## tetragonal CaO2(001)/cubic Ca3PN(100) stack
r2SCAN+rVV10 with HSE06 band edges results
valence-band edge of CaO2 above that of Ca3PN: -2.39 eV
conduction-band edge of CaO2 above that of Ca3PN: 1.10 eV

## C2/m In2Si2O7(110) on Fd-3m Si(100), fit 2
r2SCAN+rVV10 with HSE06 band edges results
valence-band edge of In2Si2O7 above that of Si: -3.96 eV
conduction-band edge of In2Si2O7 above that of Si: -0.296 eV

## P-4m2 InGaP2(100) [zincblende (110)] on F-43m SiGe(110)
r2SCAN+rVV10 with HSE06 band edges results
valence-band edge of InGaP2 above that of SiGe: -0.645 eV
conduction-band edge of InGaP2 above that of SiGe: 0.127 eV

## trigonal PtS2(0001)/trigonal Te(10-10) stack
r2SCAN+rVV10 with HSE06 band edges results
valence-band edge of PtS2 above that of Te: -0.932 eV
conduction-band edge of PtS2 above that of Te: -0.144 eV

## tetragonal HfO2(100)/cubic Ca2Nb2O7(110) stack, lattice match 2
r2SCAN+rVV10 with HSE06 band edges results
valence-band edge of HfO2 above that of Ca2Nb2O7: -1.72 eV
conduction-band edge of HfO2 above that of Ca2Nb2O7: 1.66 eV

## hexagonal MoTe2(0001)/cubic SrN2O6(111) stack
r2SCAN+rVV10 with HSE06 band edges results
valence-band edge of MoTe2 above that of SrN2O6: 4.52 eV
conduction-band edge of MoTe2 above that of SrN2O6: -0.0490 eV

## orthorhombic GeSe(100)/tetragonal MgTa2O6(100) stack
r2SCAN+rVV10 with HSE06 band edges results
valence-band edge of GeSe above that of MgTa2O6: 3.92 eV
conduction-band edge of GeSe above that of MgTa2O6: 0.808 eV

## hexagonal InGaO3(0001)/hexagonal GaN(0001)A stack
r2SCAN+rVV10 with HSE06 band edges results
valence-band edge of InGaO3 above that of GaN: -0.393 eV
conduction-band edge of InGaO3 above that of GaN: -0.295 eV